Cd4Mg3ZnO8 (space group P1, No. 1) by LDA => hole mass (harmonic mean over directions) 0.524 m_e
zirconium triselenide (space group P21/m, No. 11), point defect Ge_{Se} (site 2 of 3), 1 in 24 by rVV10 => density of states within about 0.4 eV of the Fermi level 0.137 states/eV per atom
PdAuAg4(010) surface (space group C2/m, No. 12), 8.1 Å film by LDA => work function 4.8 eV
Sr2ScO3F (space group P4/nmm), (100) surface, 4.0 Å film by HSE06 => mean distance to the nearest neighbour 2.164 Å, distance between the film's outermost nuclei 2.430 Å, shortest distance between two atoms 1.956 Å
Sr2LaInTe4 (space group P2/m, No. 10), point defect In_{Te}^{0} (next to 2 In, 1 La and 3 Sr), 32-atom cell, from the pure elements by PET-OMat-S+D3(BJ) (machine-learned potential) => formation energy 3.2 eV
Cs2CdS2 (space group Ibam, No. 72), point defect Zn_{Cd}, 1 in 6 by MACE-MPA-0+D3(BJ) (machine-learned potential) => substitution energy -0.2 eV
cadmium germanium nitride(110) surface (space group I-42d, No. 122), 8.6 Å film by PBEsol => electron affinity 4.8 eV
RhCu2In(100) surface (space group I-4m2, No. 119), 7.8 Å film by GAM => work function 4.2 eV
Sc3C2Sb (space group P63/mmc), neutral Sb vacancy, 36-atom cell, from the pure elements by PBEsol => formation energy 1.4 eV
BaAu3Si (space group P4/nmm, No. 129) by PBEsol => formation energy -0.6 eV per atom
BaIn2S2Se2 (space group Cccm, No. 66), point defect P_{S}, 1 in 8 by r2SCAN => net spin moment of the cell 1 μB, largest spin moment on one atom 0.518 μB
Zr2Pt12CuAg (space group I4/mmm, No. 139) by r2SCAN => formation energy -0.6 eV per atom
arsenic(III) oxide, point defect V_{O}^{0} (site 1 of 3) in a sheet, 20-atom cell by HSE06 => computed widest gap near the Fermi level 3.861 eV, computed gap between filled and empty levels 3.861 eV
Nb6PtGe (space group Pm-3), neutral Pt vacancy, 32-atom cell, from the pure elements by MACE-MPA-0 (machine-learned potential) => formation energy 4.1 eV
PdNi2B (space group Cmcm, No. 63) by HSE06 (remark: doubtful: it relaxed to a cell whose proportions differ from the given one's by over 8%) => density of states within about 0.4 eV of the Fermi level 0.366 states/eV per atom
BaAu2SnSb (space group I-4m2, No. 119), point defect V_{Sb}^{0}, 25-atom cell by r2SCAN => density of states within about 0.4 eV of the Fermi level 0.442 states/eV per atom
NaBaAgSnSe4 (space group I-4, No. 82), point defect Pb_{Na}, 1 in 4 by HLE17 => computed widest gap near the Fermi level 1.401 eV, computed gap between filled and empty levels 0.000 eV
Zr7TaC4N4 (space group Pm, No. 6) by r2SCAN+SOC => density of states within about 0.4 eV of the Fermi level 0.293 states/eV per atom
CdHgSeTe (space group R3m), (11-20) surface, 6.7 Å film by HSE06 => computed band gap 1.7 eV
LaY2ScP4 (space group P2/m, No. 10), point defect Sc_{i}^{0}, 32-atom cell by r2SCAN => largest shift of a host atom 0.459 Å
FePd2O6, sheet by r2SCAN => lattice constant a 5.210 Å, height between the outermost atoms 1.923 Å
Ir4Al(110) surface (space group I4/m, No. 87), 8.5 Å film by PBEsol => work function 5.3 eV
SrCaAuSi3 (space group Fmmm, No. 69) by HSE12s => density of states within about 0.4 eV of the Fermi level 0.151 states/eV per atom
Sc2AgZn (space group P4/mmm, No. 123) by r2SCAN => density of states within about 0.4 eV of the Fermi level 0.754 states/eV per atom